Calculated properties

According to B2GP-PLYP-D3(BJ)//ωB97X-D3(BJ), the Sr–F bond in gas-phase SrF (remark: not checked against measurements) has a bond dissociation energy (BDE) at 0 K of 5.48 eV.

At the B2GP-PLYP-D3(BJ)//ωB97X-D3(BJ) level, the separation of gas-phase Al(SiH₃) into neutral Al and SiH₃ fragments (remark: not checked against measurements) shows a bond dissociation energy (BDE) at 0 K of 2.38 eV.